monoclinic HfO2 in P21/c, N on O's site next to interstitial H, charge -1, spin 1/2, on the O site with 3 Hf at a mean 2.08 Å, about C1 symmetry, nucleus: Hf with 7 O at 2.05 to 2.26 Å, 5.71 Å from the atom with the most spin | HSE06 (remark: hardly checked against measurements for such a metal; this charge is never the stable one; the orbital term is left out, and may be large; the isotropic part lacks core polarization) | principal ¹⁷⁷Hf hyperfine value (smallest in size) 16.2 MHz | principal ¹⁷⁷Hf hyperfine value (middle in size) 17.2 MHz | principal ¹⁷⁷Hf hyperfine value (largest in size) 17.7 MHz